Simulation summary

According to r²SCAN+rVV10, a gain peak (mostly the bend of OH bonded to Hf and Si) in the infrared difference spectrum (after less before, reacting groups only, field normal to the surface, 20 cm-1 line width) of the step O-HfCl3* + MeOH → O-HfCl2(OMe)* + HCl (earlier: HfCl4 binds at O-H and loses Cl as HCl) on (101)-oriented alpha-cristobalite SiO₂ with 4.9 Q3 Si-OH surface sites per nm² (in-plane cell area of 1.6 nm²) (remark: such values missed their lab check in r2SCAN+rVV10; the product may have lower forms) has a harmonic wavenumber of 1058 cm⁻¹.
At the r²SCAN level, a native O interstitial (Oᵢ) in A-type lanthanum sesquioxide (charge 0, at a 6-fold site of O, Ci but nearly C2h symmetry, local vibrational mode: the only one, mainly a stretch of O-O) (remark: its lab check passed, but had no case like this) shows a harmonic wavenumber of 939 cm⁻¹, a harmonic vibrational frequency with ¹⁸O substituted for ¹⁶O at the defect O atom of 913 cm⁻¹ and a harmonic vibrational frequency with one ¹⁶O atom 1.45 Å from the defect's O replaced by ¹⁸O of 913 cm⁻¹.
At the r²SCAN+rVV10 level, the band of the antisymmetric Ga-N stretch of N bonded to three Ga and Hf (mixed with the symmetric Hf-N stretch of N bonded to three Ga and Hf; the highest in wavenumber of 3 such; one mode per cell) at the reacting site after the step Hf(NMe2)4 → Hf(NMe2)3* + NMe2* on uncovered GaN(101̄0) (in-plane cell area of 1.0 nm²) (remark: the product may have lower forms) shows a harmonic wavenumber of 742 cm⁻¹ and a harmonic wavenumber after deuteration (H → D) of 741 cm⁻¹.
According to r²SCAN+rVV10, the band of the Si-O stretch of OH bonded to Si (the higher in wavenumber of 2 such; one mode per cell) on β-Si3N4(0001) with 6.0 OH and 6.0 NH per nm² (1.5 nm² cell) (remark: such values missed their lab check in r2SCAN+rVV10) has a harmonic wavenumber of 948 cm⁻¹ and a harmonic wavenumber after deuteration (H → D) of 934 cm⁻¹.
At the HSE06 at r²SCAN's lattice level, a H–Ge defect pair (Hᵢ–Ge_Y) in cubic yttrium sesquioxide (charge 0, C1 symmetry, local vibrational mode: the 3rd highest of 3, a bend or wag of H across its bond to O) shows a harmonic wavenumber of 763 cm⁻¹.
According to RPBE at r²SCAN's lattice, a Ti–C defect pair (Ti_In–C_O) in c-diindium trioxide (charge +2, C1 symmetry, local vibrational mode: the highest of 2, mainly a stretch of O-C) (remark: its lab check passed, but had no case like this) has a harmonic wavenumber of 1024 cm⁻¹.
According to PBEsol at r²SCAN's lattice, a C–Al defect pair (C_O–Al_Hf) in hafnium zirconate (HfZrO₄) (#7) (polar orthorhombic phase, Hf and Zr in alternate (001) planes, charge +3, at a 3-fold site of O, C1 symmetry, local vibrational mode: the highest of 3) (remark: its lab check passed, but had no case like this) has a harmonic wavenumber of 1348 cm⁻¹.
According to RPBE at r²SCAN's lattice, interstitial P in zinc-blende InP (F-43m) (charge 0, Cs symmetry, local vibrational mode: the 3rd highest of 3 found about its light atoms, mostly of atoms other than the defect's P, in a phonon gap) (remark: its lab check passed, but had no case like this) has a harmonic vibrational frequency (64-site supercell, single k-point) of 254 cm⁻¹.
At the GGA-PBEsol level, the band of the skeletal bend at N bonded to two C and Hf (mixed with the skeletal bend at Hf bonded to Ge and three N; the higher in wavenumber of 2 such; one mode per cell) at the reacting site after the step Ge-H* + Hf(NEtMe)4 → Ge-Hf(NEtMe)3* + HNEtMe on Ge(100)-(2×1):H with one H bonded to each Ge of every dimer (in-plane cell area of 1.3 nm²) (remark: the product may have lower forms) shows a harmonic wavenumber of 406 cm⁻¹.
According to GGA-PBEsol, the band of the C-H stretch of CH bonded to two C and W (the 2nd highest in wavenumber of 3 such; one mode per cell) at the reacting site after the step aniline → NHPh* + H* (aniline dissociates at a bond to H) on clean W(110) surface (in-plane cell area of 1.1 nm²) (remark: such values missed their lab check in r2SCAN+rVV10; the product may have lower forms) has a harmonic wavenumber of 3044 cm⁻¹.
According to GGA-PBEsol, the band of the rock of CH3 bonded to Si (the highest in wavenumber of 3 such; 3 modes per cell) at the reacting site after the step SiMe3(NMe2) → SiMe3* + NMe2* on adsorbate-free β-Ga₂O₃(010) surface (in-plane cell area of 1.4 nm²) (remark: such values missed their lab check in r2SCAN+rVV10; the product may have lower forms) has an intensity-weighted ⟨ν̃_harm⟩ of 819 cm⁻¹.
At the HSE06 at r²SCAN's lattice level, B on Al's site next to C on N's site in wurtzite AlN (P63mc) (charge -1, Cs symmetry, local vibrational mode: the only one, shared by the defect's B and C) (remark: may lie within the host's longitudinal optical band) shows a harmonic wavenumber of 935 cm⁻¹.
At the GGA-PBEsol level, the band of the Ru-F stretch of F bonded to Ru and W (2 modes per cell) at the reacting site after the step WF4* → WF3* + F* (earlier: WF6 dissociates at its bond to F, then the fragment gives F to the face) on clean Ru(0001) surface (in-plane cell area of 1.0 nm²) (remark: such values missed their lab check in r2SCAN+rVV10; the product may have lower forms) shows an intensity-weighted ⟨ν̃_harm⟩ of 320 cm⁻¹.
According to r²SCAN+rVV10, the band of the Ge-B stretch of BH2 bonded to Ge and Si (mixed with the bend of SiH bonded to B and two Si; skeletal bend at SiH bonded to B and two Si; the lower in wavenumber of 2 such; one mode per cell) at the reacting site after the step BH3(g) → BH2* + H* (at the two atoms of one dimer (bare Si and bare Ge)) on H/Si(001)-(2×1) (fully covered apart from the reacting sites) (in-plane cell area of 2.4 nm²) (remark: other bonds also changed, which the equation doesn't show; the product may have lower forms) has a harmonic wavenumber of 536 cm⁻¹.
According to HSE06 at r²SCAN's lattice, a La–B defect pair (La_Hf–B_Si) in hafnon (hafnium(IV) silicate) (charge 0, Cs symmetry, local vibrational mode: the highest of 3) (remark: its lab check passed, but had no case like this) has a harmonic wavenumber of 1242 cm⁻¹.
At the r²SCAN level, O on Se's site next to a vacancy of W in 2H-WSe2 (P63/mmc) (2H polytype, at the measured lattice, charge -2, C1 but nearly Cs symmetry, local vibrational mode: the highest of 3) (remark: the ground state's spin is unsure) shows a harmonic wavenumber of 606 cm⁻¹, a harmonic vibrational frequency (72-site supercell, single k-point) of 607 cm⁻¹ and a harmonic vibrational frequency with ¹⁸O substituted for ¹⁶O at the defect O atom of 574 cm⁻¹.